We ran DFT (r2SCAN) on a neutral indium-on-phosphorus antisite defect (next to 4 Ga) in ordered In0.25Ga0.75P0.75Sb0.25 (No. 6) (32-atom simulation cell, with respect to the elemental phases) and found that its defect formation enthalpy ΔHf is 1.89 eV.

When a neutral gold-on-bismuth antisite defect in CaAuBi (No. 166) (24-atom simulation cell, with respect to the elemental phases) is calculated with vdW-DF3-opt1 (remark: doubtful: it includes the strain energy of another functional's geometry), the defect formation enthalpy ΔHf is 0.63 eV.

We ran hybrid DFT (HSE06) on a neutral vacant silver site in AgCuIn2Bi2 (No. 22) (36-atom simulation cell, with respect to the elemental phases) (remark: doubtful: it includes the strain energy of another functional's geometry) and found that its defect formation enthalpy ΔHf is 0.13 eV.

We ran DFT-PBEsol on a neutral vacant indium site (site 3 of 5) in In5Ga2P5As2 (No. 44) (28-atom simulation cell, with respect to the elemental phases) and found that its defect formation enthalpy ΔHf is 3.00 eV.

We ran hybrid DFT (HSE06) on a neutral indium-on-scandium antisite defect (site 2 of 2) in Sc2InN3 (No. 15) (36-atom simulation cell, with respect to the elemental phases) (remark: doubtful: it includes the strain energy of another functional's geometry) and found that its defect formation enthalpy ΔHf is 4.82 eV.

When a neutral vacant oxygen site (next to 1 Mg, 1 Si and 2 Zn) in ordered Mg0.5Zn1.5SiO4 (No. 44) (28-atom simulation cell, with respect to the elemental phases) is calculated with hybrid DFT (HSE06) (remark: doubtful: it includes the strain energy of another functional's geometry), the defect formation enthalpy ΔHf is 5.48 eV.

When a neutral silicon-on-tin antisite defect (4-fold site) in ordered Sn1.5GeSi0.5N4 (No. 8) (28-atom simulation cell, with respect to the elemental phases) is calculated with DFT (LDA) (remark: doubtful: it includes the strain energy of another functional's geometry), the defect formation enthalpy ΔHf is -1.68 eV.

When a neutral In vacancy (site 2 of 3) in In6P5As (C2) (36-atom cell, from the pure elements) is calculated with DFT (LDA) (remark: doubtful), the defect formation enthalpy ΔHf is 3.82 eV.

When a neutral sulfur-on-phosphorus antisite defect in Cs2NiP2S6 (No. 14) (44-atom simulation cell, with respect to the elemental phases) is calculated with DFT (r2SCAN), the defect formation enthalpy ΔHf is 3.14 eV.

We ran hybrid DFT (HSE06) on a neutral vacant sodium site in Na3Ca3AlSb4 (No. 186) (44-atom simulation cell, with respect to the elemental phases) (remark: doubtful: it includes the strain energy of another functional's geometry) and found that its defect formation enthalpy ΔHf is 1.77 eV.

When a neutral silver-on-lanthanum antisite defect in SrLaAgSe3 (No. 12) (36-atom simulation cell, with respect to the elemental phases) is calculated with DFT (r2SCAN) (remark: doubtful: it includes the strain energy of another functional's geometry), the defect formation enthalpy ΔHf is 6.71 eV.

When a neutral vacant carbon site in Sc4GeCBi (No. 11) (28-atom simulation cell, with respect to the elemental phases) is calculated with PET-OMAD-S (machine-learned potential), the defect formation enthalpy ΔHf is 2.05 eV.

We ran DFT (r2SCAN) on a neutral nickel-on-aluminum antisite defect in FeCoNiAl (No. 216) (32-atom simulation cell, with respect to the elemental phases) and found that its defect formation enthalpy ΔHf is 1.19 eV.

When a neutral lithium interstitial in SrBiO3 (No. 146) (30-atom simulation cell, with respect to the elemental phases) is calculated with rSCAN (remark: doubtful: it includes the strain energy of another functional's geometry), the defect formation enthalpy ΔHf is -1.44 eV.

When a neutral vacant zinc site in Sc4IrCu2Zn (No. 166) (32-atom simulation cell, with respect to the elemental phases) is calculated with DFT-PBEsol, the defect formation enthalpy ΔHf is 1.42 eV.

We ran DFT (r2SCAN) on a neutral vacant lanthanum site in ordered LaGa0.5Al3.5 (No. 115) (30-atom simulation cell, with respect to the elemental phases) and found that its defect formation enthalpy ΔHf is 3.19 eV.

When a neutral Pu vacancy in PuAl2 (Fd-3m) (24-atom cell, Pu-rich) is calculated with AM05 (remark: doubtful: it includes the strain energy of another functional's geometry), the defect formation enthalpy ΔHf is 3.03 eV.

When a neutral Mo vacancy (site 3 of 3) in Nb6Mo5Mn (Immm) (24-atom cell, from the pure elements) is calculated with DFT-PBEsol, the defect formation enthalpy ΔHf is 2.75 eV.

We ran DFT (r2SCAN) on a neutral N interstitial in Zr4NbCN4 (Cm) (30-atom cell, from the pure elements) and found that its defect formation enthalpy ΔHf is 2.37 eV.

We ran DFT (r2SCAN) on a neutral cobalt-on-nickel antisite defect in CoNi2Ga6 (No. 164) (36-atom simulation cell, with respect to the elemental phases) and found that its defect formation enthalpy ΔHf is 0.65 eV.

We ran hybrid DFT (HSE06) on a neutral vacant aluminum site (site 1 of 3) in ordered In0.5Al0.5Sb (No. 6) (48-atom simulation cell, with respect to the elemental phases) (remark: doubtful: it includes the strain energy of another functional's geometry) and found that its defect formation enthalpy ΔHf is 3.24 eV.

We ran DFT (r2SCAN) on a neutral vacant nitrogen site (next to 6 Zr) in Zr3TaN4 (No. 166) (32-atom simulation cell, with respect to the elemental phases) and found that its defect formation enthalpy ΔHf is 3.51 eV.

We ran N12 on a neutral vacant tin site (4-fold site) in TiSn2 (No. 70) (36-atom simulation cell, Ti-rich chemical potentials) (remark: doubtful: it includes the strain energy of another functional's geometry) and found that its defect formation enthalpy ΔHf is 2.41 eV.

When a neutral vacant silicon site (4-fold site) in Zr3Ni2Si4 (No. 12) (27-atom simulation cell, with respect to the elemental phases) is calculated with hybrid DFT (HSE06) (remark: doubtful: it includes the strain energy of another functional's geometry), the defect formation enthalpy ΔHf is 3.41 eV.